Simulation summary

When rhombohedral La2MnNiO6 (R-3) is calculated with r2SCAN, the lattice parameter a is 5.505 Å and the unit cell dimension c is 13.20 Å.

We ran rev-vdW-DF2 on an isolated sheet of trigonal Sn₂TeS₆ (No. 162) (1 monolayer) and found that its EA is 5.12 eV.

We ran vdW-DF2 on an isolated sheet of GaSe₂ (gallium selenide) and found that its ionisation energy is 5.06 eV.

When the (101̄1) surface plane of rhombohedral PdNi₂Si₄ (palladium nickel silicide) (No. 166) (12.6 Å thick) is calculated with r2SCAN, the surface energy σ is 1.51 J/m².

We ran LDA on orthorhombic intermetallic Fe₃Ni₃Pt₈In₂ (No. 42) and found that its magnetic moment per atom is 0.79 μ_B/atom.

We ran HSE06 on the (10-10) surface of Sc6RhAs2 (P-62m) (6.3 Å film) and found that its work function φ is 3.04 eV.

When trigonal intermetallic Pd₁₃Tl₉ (No. 164) is calculated with GAM, the mean density of states in a window of roughly ±0.4 eV centred on E_F is 0.375 states/eV per atom.

We ran r2SCAN on a Se_S center in rhombohedral HgGe₂S₂ (No. 166) (substituted fraction x = 1/14) and found that its calculated maximum bandgap in the neighbourhood of the Fermi energy is 0.456 eV and its calculated energy of the lowest unoccupied state relative to the highest occupied state is 0.456 eV.

We ran B3PW91 on HgGa2Po4 (I-42m) (remark: doubtful: the k-mesh, or the interpolation on it, may be too coarse) and found that its calculated maximum bandgap in the neighbourhood of the Fermi energy is 0.604 eV and its calculated energy of the lowest unoccupied state relative to the highest occupied state is 0.604 eV.

We ran r2SCAN on orthorhombic intermetallic Ir₈AgPtCu₂ (No. 44) and found that its mean bond length at the Pt site for 12-fold coordination is 2.719 Å.

When the (100) surface of YCo2Ga2 (P4/nmm) (4.0 Å film) is calculated with r2SCAN (remark: doubtful: it includes the strain energy of another functional's geometry), the surface energy σ is 1.38 J/m².

We ran PBEsol on the (311) surface plane of Cu3Au-type VPt₃ (7.0 Å thick) and found that its work function φ is 5.12 eV.

We ran r2SCAN on monoclinic Li₄NbFe₃O₁₂ (lithium niobium iron oxide) (No. 3) (remark: not the ground state) and found that its maximum spin magnetic moment on a single atom is 2.360 μB.

When the (112̄0) surface plane of trigonal Y₂CN₂O₂ (No. 164) (3.7 Å thick) is calculated with optB86b-vdW, the ionisation energy is 5.34 eV.

We ran r2SCAN+rVV10 on a Co_Zn center (site 2 of 2) in 4H-ZnS (substituted fraction x = 1/16) and found that its total spin magnetic moment of the cell is 3 μB and its maximum spin magnetic moment on a single atom is 2.417 μB.

We ran HSE06 on a V_S⁰ center in tetragonal AgAlGeS₄ (No. 82) (35-atom simulation cell) and found that its calculated maximum bandgap in the neighbourhood of the Fermi energy is 3.033 eV and its calculated energy of the lowest unoccupied state relative to the highest occupied state is 3.033 eV.

We ran r2SCAN on rhombohedral intermetallic AuCuSn₂ (No. 148) and found that its enthalpy of formation is -0.06 eV atom⁻¹.

When SrGe2 (Pnma) is calculated with HSE06, the calculated maximum bandgap in the neighbourhood of the Fermi energy is 0.804 eV and the calculated energy of the lowest unoccupied state relative to the highest occupied state is 0.804 eV.

When a S_Br center in monoclinic ScIBr (No. 11) (substituted fraction x = 1/8) is calculated with HSE06+D3(BJ) (remark: doubtful: the cells may differ in a second way, such as a distortion that only some of them made, so their differences needn't come from the stated change), the mean density of states in a window of roughly ±0.4 eV centred on E_F is 0.316 states/eV per atom.

When the (110) surface of Zr4NiZn3 (P4/mmm) (4.6 Å film) is calculated with r2SCAN, the average nearest-neighbour interatomic distance is 2.676 Å, the slab thickness between the outermost nuclei is 2.662 Å and the min. internuclear distance is 2.453 Å.

We ran HSE06 on the (101) surface plane of tetragonal intermetallic Mg₂Zr₂Zn (No. 139) (9.3 Å thick) and found that its calculated band gap is 0.00 eV.

We ran MS-PBEl on a Ta_K center in rhombohedral KNbO₃ (substituted fraction x = 1/7) (remark: doubtful) and found that its total spin magnetic moment of the cell is 1.964 μB.

When the (010) surface plane of orthorhombic Co₃Si (cobalt silicide) (No. 63) (11.0 Å thick) is calculated with r2SCAN, the mean density of states in a window of roughly ±0.2 eV centred on E_F is 0.614 states/eV per atom, the DOS spin polarization near E_F is -42.60 % and the maximum spin magnetic moment on a single atom is 1.977 μB.

When a (110)-oriented slab of CrMnIrSi (chromium manganese iridium silicide) (thickness ≈ 8 Å) is calculated with PBEsol+DMFT, the maximum long-time d-shell magnetic moment in the paramagnetic phase is 3.561 μB and the maximum instantaneous local moment of a d shell is 3.723 μB.